First-principles data

ordered InSe$_{0.5}$S$_{0.5}$ (Imm2), ultrathin sheet, 1 layer by HSE06+BSE => binding energy of the lowest direct exciton 0.573 eV
monoclinic AgAuB2O4 (C2, no. 5) by HSE06+BSE => binding energy of the lowest direct exciton 0.584 eV, refractive index at 589 nm with excitons 2.035
14H polytype of plumbous iodide, ultrathin sheet, 2 layers by HSE06+BSE => binding energy of the lowest direct exciton 0.467 eV
SrHN(001) surface (Cmcm), 8.1 Å film by HSE06+BSE => binding energy of the lowest direct exciton 1.072 eV, energy of the lowest bright exciton 1.228 eV
ordered In$_{0.5}$Al$_{0.5}$Se(010) surface (P$\bar{1}$), 5.0 Å film by HSE06+BSE => binding energy of the lowest direct exciton 0.792 eV, energy of the lowest bright exciton 1.590 eV
SrB$_{2}$C$_{2}$(100) surface (P4/mbm), 5.4 Å film by HSE06+BSE => binding energy of the lowest direct exciton 1.350 eV, energy of the lowest bright exciton 1.762 eV
titanium(IV) oxide (TiO$_{2}$) (C2/c) by HSE06+BSE => binding energy of the lowest direct exciton 1.007 eV, energy of the lowest bright exciton 4.094 eV, refractive index at 589 nm with excitons 2.024 [observed: TiO2 (anatase, I41/amd): refractive index 2.55 (in air); TiO2 (rutile, P42/mnm): exciton binding energy 4 meV (1.6 K, approximate, 1s exciton peak below main edge, wavelength-modulated optical absorption)]
thallium monofluoride (TlF), (010)-oriented slab, about 9 Å thick by HSE06+BSE => binding energy of the lowest direct exciton 1.224 eV, energy of the lowest bright exciton 3.078 eV
CoCl3 (P-31m), sheet, 1 layer by HSE06+BSE => binding energy of the lowest direct exciton 1.886 eV, energy of the lowest bright exciton 2.451 eV
calcium fluoride hydride (CaHF) (F$\bar{4}$3m) by HSE06+BSE => binding energy of the lowest direct exciton 1.885 eV, energy of the lowest bright exciton 4.708 eV, onset of strong absorption (10 per μm) 4.493 eV, reflectance at 589 nm 7.919 %, refractive index at 589 nm 1.783
SnPbTi2O6 (I4mm) by G0W0+BSE => binding energy of the lowest direct exciton 0.438 eV, energy of the lowest bright exciton 3.574 eV, onset of strong absorption (10 per μm) 3.512 eV, reflectance at 589 nm 17.17 %, refractive index at 589 nm 2.415
M'-lutetium orthotantalate (P2/c) by HSE06+BSE (remark: doubtful) => binding energy of the lowest direct exciton 1.081 eV, energy of the lowest bright exciton 5.204 eV, refractive index at 589 nm with excitons 2.196